| Crystal | Symmetry | System | Theory | Remark | Result |
|---|---|---|---|---|---|
| zincblende SiGe | - | manganese substituting for silicon, an ordered alloy, charge +1, spin 1, about Td symmetry, nucleus: Ge with 3 Si at 2.39 Å and 1 Mn at 2.51 Å, 2.51 Å from the atom with the most spin, mean of 4 alike | PBEsol on HSE06 geometries | may be spin-contaminated; the isotropic part lacks core polarization | isotropic component of the germanium-73 hyperfine tensor 13.5 MHz; anisotropic ⁷³Ge hyperfine coupling constant b (A∥ = a + 2b) 3.11 MHz |
| Rh(CH2CHCH2)3* → Rh(CH2CHCH2)2* + CH2CHCH2* on Rh(111) with 1.9 CH2CHCH2/nm² preadsorbed | - | supercell area of 1.57 nm² | r2SCAN+rVV10//rev-vdW-DF2 | the same calculation in rev-vdW-DF2 missed its lab check on clean surfaces' barriers; the barrier may be far too high, as the path may not begin at the reactant's lowest pose; DFT didn't follow the whole path; the slab's lower magnetic state isn't used | intrinsic activation energy of the surface step, from the adsorbed reactant 0.80 eV |
| CH3CH(CH3)OH adsorbed on the Ru(0001) surface precovered with 4.9 × 10^14 C2H5/cm² | - | supercell area of 1.02 nm² | rev-vdW-DF2 | this method missed its lab check on clean surfaces; the layer has a lower arrangement that the search missed; the search may have missed a lower arrangement of the layer | chemisorption or physisorption energy (negative if bound) -0.59 eV; change in adsorption energy relative to the clean surface (positive = weaker binding) 0.32 eV |
| an O vacancy near the interface of amorphous Al2O3 on ZnO(11-20) | - | 0.5 Å into the amorphous Al2O3 from interface 1, at a site bonded to 2 Al + 1 Zn | TASK | one site in one model; shallow levels aren't counted; a lower structure may be missing | thermodynamically stable charge state for all Fermi levels in the ZnO gap 2 e |
| Se on S's site in free-standing monolayer GeS (puckered) | - | - | dielectric-dependent range-separated hybrid r2SCAN | depends on the cell's size; the defect holds the carrier little better than the perfect sheet does; such values missed their lab check | transition level ε(+1/0) measured from the VBM 0.02 eV; transition level ε(+1/0) measured down from the CBM 3.44 eV; vacuum-referenced (+1/0) charge transition level -6.12 eV |
| glassy HfOF2 | - | reaction Hf* + 4 F* + 3 HNMe2(g) → Hf vacancy + HfF(NMe2)3(g) + 3 HF(g) at a top Hf atom (originally bonded to 6 F), 1.39 nm² supercell | r2SCAN+rVV10 | this method missed its lab check on which materials etch; one site of one small amorphous model | overall reaction energy per atom removed 6.40 eV |
| β-Si3N4(0001) with 6.0 NH2 and 6.0 NH per nm² | - | C atom (in a molecule with no bond to the surface; bonded to 3 H and N; one of 8 alike) of intact adsorbed Zr(NMe2)4, coverage 0.67 per nm² | HSE06 ΔSCF on r2SCAN+rVV10 geometries | not checked against measurements | C 1s BE shift relative to the average over 8 C atoms with 3 H and one N neighbor in free Zr(NMe2)4 molecules -1.00 eV |
| Cl/Ge(001)-(2×1) (fully covered apart from the reacting sites) | - | band of the Ge-Si stretch of SiH3 bonded to Ge (one mode per cell) at the reacting site after the step SiH4(g) → SiH3* + H* (at the two atoms of one dimer (bare Ge and bare Ge)), 2.6 nm² surface cell | r2SCAN+rVV10 | not checked against measurements; the product may have lower forms | infrared intensity per cell for polarization perpendicular to the surface 0.1 km/mol |
| Si2N2O glass | - | reaction Si-N + CH3OH → Si-OCH3 + H-N of one molecule with one Si-N bond, molecule still intact beside one typical 1.72 Å bond, original first shell of the target Si: 4 N, of the leaving N: 3 Si at 118° and 128° to the bond | r2SCAN+rVV10 | a learned potential made the glass | Si···N separation of the attacked centre and the leaving atom 1.81 Å; Si–O distance (attacked atom to the molecule's O) 1.84 Å; distance between the attacking molecule's oxygen and the transferring hydrogen 0.98 Å; N(leaving)–H(transferred) distance 2.48 Å |
| a-In–Ga–Zn–O with cation ratio In:Ga:Zn = 1:1:4 | - | O atom (bonded to 2 In, 1 Ga and 1 Zn; 3.88 Å from the defect) at an O vacancy with one H 3.0 Å away (charge -1; as H on metal; the missing O was bonded to 1 In and 2 Zn; the metals nearest to the vacant site are In at 1.5 Å, Zn at 1.7 Å, Zn at 2.6 Å, Ga at 3.1 Å and Zn at 3.1 Å) | LAK on r2SCAN geometries | such values missed their lab check; a learned potential made the glass; metals trap two of the electrons, and in HSE06 such forms are almost never as stable as charge +1; the sign means little, as η is near 1 | ¹⁷O QCC (C_Q) 2.72 MHz |
| Ni substituting for Cu at the Σ5 (310)[001] symmetric tilt grain boundary in θ-CuAl2 | - | solute coverage of 1.1 nm⁻² | r2SCAN meta-GGA | not checked against measurements; may include another fault beside the boundary | energy of segregation from the same kind of site in bulk CuAl2 to the most stable site (negative if bound) -0.05 eV |
| bare Ir(111) surface | - | ordered monolayer of the carboxylic acid C13H10O2 (R-COOH → RCOO* + ½ H2, R = biphenyl-4-yl) | optB88-vdW on rev-vdW-DF2 geometries | this kind of calculation missed its lab check | coverage Γ of lowest E per molecule (tested at 3.93, 4.49 and 5.24) 4.49 molecules/nm² |
| the gas-phase protolysis MoOF4 + CH3CH(CH3)OH → MoO(CH3CH(CH3)O)F3 + HF | - | - | transition-state theory with Eckart tunneling on ωB97M-V//ωB97X-D3(BJ) | this method missed its lab check on rates | log10 per-collision reaction probability (HPL, 100 °C) -6.1; log10 per-collision reaction probability (HPL, 200 °C) -6.0; log10 per-collision reaction probability (HPL, 300 °C) -6.0; log10 per-collision reaction probability (HPL, 400 °C) -5.9 |
| Re diffusion along the Σ3 (111)[1-10] symmetric tilt grain boundary in bcc Mo | - | - | DFT (PBEsol) | the same calculation in r2SCAN missed its lab check | segregation energy relative to the most stable site in bulk Mo (negative = favourable) -0.45 eV |
| a-In–Ga–Zn–O with cation ratio In:Ga:Zn = 10:1:1 | - | In atom (bonded to 6 O; 3.49 Å from the defect) at an O vacancy holding two H (charge +2; as one H on metal and a hydroxyl; the missing O was bonded to 2 In and 1 Ga; nearest metals Ga at 1.8 Å, In at 2.0 Å, In at 2.3 Å, In at 3.2 Å and In at 3.5 Å) | LAK on r2SCAN geometries | such values missed their lab check, which had only other elements; a learned potential made the glass; the sign means little, as η is near 1 | C_Q(¹¹⁵In) -191 MHz |
| reaction MoH2(cyclo[CCHCHCHCH])(Cp)* → MoH2(Cp)* + cyclo[CCHCHCHCH]* on Mo/N-terminated β-Mo2N(001) | - | - | rev-vdW-DF2 | this method missed its lab check; an adsorbate's ring lies on the surface, and has nearly left its metal | intrinsic activation energy of the surface step, from the adsorbed reactant 0.21 eV |
| homogeneous gas-phase silylation step GeCl4 + Si2Cl6 → GeCl3SiCl3 + SiCl4 | - | - | ωB97M-V//ωB97X-D3(BJ) | - | Eckart-barrier tunneling enhancement factor at the highest saddle point at 100 °C 1; Eckart-barrier tunneling enhancement factor at the highest saddle point at 200 °C 1; Eckart-barrier tunneling enhancement factor at the highest saddle point at 300 °C 1; Eckart-barrier tunneling enhancement factor at the highest saddle point at 400 °C 1 |
| AlP (F-43m) with Mg on 3.12% of the Al sites (7.6×10²⁰ cm⁻³) | - | periodic array of neutral dopants, at the undoped r2SCAN lattice, no spin-orbit coupling | HSE06 on r2SCAN geometries | not checked against measurements | depth of EF below the valence-band edge for rigid undoped-host bands with the same hole count 0.134 eV; D(EF) for rigid bands of the pure host at matched hole density 8.2e+21 per eV per cm³ |
| H-substituted cubic SrTiO3 (Pm-3m) ([H] = 2.1×10²¹ cm⁻³, 4.17% of O sites) | - | periodic dopants in charge state q = 0, undoped lattice parameters from r2SCAN, w/o SOC | LAK on r2SCAN geometries | the same calculation in HSE06 missed its lab check | calculated energy gap change of the dopant-free host with an equal number of excess electrons in a homogeneous neutralizing background 0.181 eV; conductivity effective mass of the undoped host with an equal electron concentration in jellium 0.824 m_0; unscreened Drude plasma energy with the dopants replaced by jellium at the same free-electron density 1.87 eV |
| anatase-type TiO2 with Ti-site co-doping by 1 Sc and 1 Sb per 16 formula units | - | minimum-energy configuration among those sampled, fully optimized, Pm symmetry, axes as in undistorted anatase, ordered a ≤ b | r2SCAN+rVV10 | not checked against measurements | cell parameter a 3.793 Å; b-axis length 3.796 Å; cell length c 9.627 Å; V/Z 34.65 Å³ |
| reaction Ti(CH3)2Cp2(g) + 12 H2(g) + 2 SiH4(g) → TiSi2(s) + 12 CH4(g) | - | - | rev-vdW-DF2 | this method missed its lab check, putting depositions too far uphill | electronic energy of reaction -13.53 eV; free energy of reaction, ΔGr, at 200 °C and a partial pressure of 1 bar for each gas -9.94 eV; free energy of reaction, ΔGr, at 300 °C and a partial pressure of 1 bar for each gas -9.66 eV; free energy of reaction, ΔGr, at 400 °C and a partial pressure of 1 bar for each gas -9.34 eV |
| amorphous In-Ga-Zn oxide (In:Ga:Zn = 2:1:2) | - | Zn atom (neighbours O at 1.90, 1.95, 2.00 and 2.02 Å; nearest metal Zn at 3.06 Å; 2.7 Å from the defect) at an O vacancy (charge +2; the missing O was bonded to 1 In, 1 Ga and 1 Zn; nearest metals Zn at 2.7 Å, Zn at 2.7 Å, Ga at 2.8 Å, In at 3.1 Å and Ga at 3.6 Å) | LAK on r2SCAN geometries | such values missed their lab check; a learned potential made the glass; includes a lasting rearrangement of the glass; the sign means little, as η is near 1 | QCC C_Q for Zn-67 23.1 MHz; EFG asymmetry parameter η 0.93 |
| Zr(NMe2)4 adsorbed on fluorinated anatase TiO2(101), with 5.2 terminal F and 5.2 bridging F per nm² | - | associative (non-dissociative) adsorption at 0.86 nm⁻² | r2SCAN+rVV10 | the gap nearly closes, so it's sensitive to the cell and method; at best metastable, as a reacted form is lower in r2SCAN+rVV10 | change in nonlocal dispersion energy on adsorption -0.69 eV |
| second transition structure along the aqueous reaction pathway for F⁻-mediated Al–N scission in AlN modeled as an Al(NH2)2(NH3)-NHAl(NH2)2(NH3) cluster | - | 3 further explicit waters, etchant at 1 mol/L, a path on which the metal first binds the new group; at this point: H transfer | B3LYP-D4/C-PCM | - | distance between the central Al and the leaving N 2.036 Å; imaginary-mode frequency νi (magnitude) 1184 1/cm |
| V_O with added H near the a-ZrO2/a-Al2O3 interface | - | 0.1 angstroms inside the Al2O3 (amorphous) from interface 1 | HISS | one site in one model; includes a wider rearrangement of the stack; a lower structure may be missing; the passivant doesn't stay bonded at the defect; its depth differs with its charge; not checked against measurements | dissociation energy for release of a free H atom, EF = E_VBM of a-ZrO2 6.20 eV; H binding energy with EF at midgap of a-ZrO2 (free-atom reference, positive = bound) 3.28 eV |
| Nb6 cluster adsorbed on monolayer MoSe2 | - | unreacted with the surface | rev-vdW-DF2 | the same calculation in r2SCAN+rVV10 missed its lab check | heaped or upright form energy, taken relative to the flat-lying form -2.36 eV |
| (101) face of alpha-cristobalite (SiO2) bearing 4.9 OCH3 groups per square nanometer | - | surface C atom (bonded to 2 H and O, and to O of the adsorbate; 0.1 Å below the adsorbate-free surface's top heavy atom) beside reacted O2 (turned into HO2 (with H from the slab, on C)), surface coverage 0.61 nm⁻² | PBEsol ΔSCF on r2SCAN+rVV10 geometries | its lab check passed, but had no case like this; other products may be lower | C 1s binding energy (referenced to the vacuum level of the adsorbate-free surface, calibrated to one measured line) 292.65 eV |
| reaction CoCp(CO)2* → CoCp(CO)* + CO* on Si-terminated CoSi2(111) precovered with 2.7 N(CH3)2 per nm² | - | supercell area of 1.49 nm² | harmonic transition-state theory on RPBE//rev-vdW-DF2 | may be too fast, as any rise to the separated fragments isn't counted; the reactant is unbound in this method, so this means little | log10 of the rate constant of the forward reaction in s⁻¹ at 200 °C 9.2; log10 of the rate constant of the forward reaction in s⁻¹ at 300 °C 9.9; log10 of the rate constant of the forward reaction in s⁻¹ at 400 °C 10.4 |
| elementary step SiH2I2* → SiHI2* + H* on the Co/Si-terminated CoSi(100) surface precovered by 0.6 iPr-dad nm⁻² | - | 1.56 nm² cell, iPr-dad: 1,4-diisopropyl-1,4-diazabutadiene | harmonic transition-state theory on optB88-vdW//rev-vdW-DF2 | the same calculation in rev-vdW-DF2 missed its lab check on clean surfaces' barriers; an adsorbed state may be short-lived; it may split as it lands | log10 of the rate constant of the forward reaction in s⁻¹ at 200 °C 10.8; log10 of the rate constant of the forward reaction in s⁻¹ at 300 °C 11.2; log10 of the rate constant of the forward reaction in s⁻¹ at 400 °C 11.5 |
| Hf(CH3O)(MeCp)2N adsorbed on Hf/N-terminated HfN(100) | - | - | rev-vdW-DF2 | - | shortest adsorbate-surface Hf-Hf bond length 3.58 Å; d(O_ads–Hf_surf), shortest 2.23 Å; d(N_ads–Hf_surf), shortest 1.94 Å; length of the longest Hf-C bond within the adsorbed species 2.65 Å; longest C-C bond length in the adsorbate 1.50 Å; d(Hf–O) in the adsorbate 2.17 Å |
| C | Fd-3m | (310) surface, 18.0 Å slab, relaxed in the 1×1 cell, a cut that shares one atomic plane's atoms between the two sides, for the C atom 0.28 Å below the outermost atom | r2SCAN meta-GGA | - | vertical shift from the bulk lattice site (positive towards the vacuum) -0.07 Å; displacement parallel to the surface from the ideal bulk site 0.58 Å; Bader charge -0.04 e; minimum C-C distance 1.411 Å |
| Ru(Me-amd)(CO) adsorbed on Al/Ru-terminated RuAl(110) | - | Me-amd: N,N'-dimethylacetamidinate | rev-vdW-DF2 | - | d(Ru_ads–Al_surf), shortest 2.46 Å; shortest adsorbate-surface Ru-Ru bond length 2.69 Å; d(N_ads–Ru_surf), shortest 2.08 Å; d(C_ads–Ru_surf), shortest 2.03 Å; d(C_ads–Al_surf), shortest 2.40 Å; d(O_ads–Ru_surf), shortest 2.25 Å |